First-principles data

Crystal & System & Functional & Remark & Percentage of sites with q = +2 as the lowest-energy charge state [%] & Percentage of sites with q = 0 as the lowest-energy charge state [%] \\
\hline
oxygen vacancy in 10:1:1 amorphous In-Ga-Zn oxide (In:Ga:Zn cation ratio) & 25 potential electron traps sampled, Fermi level at the conduction band bottom & HISS & a learned potential made the glass; not checked against measurements & 84 & 16 \\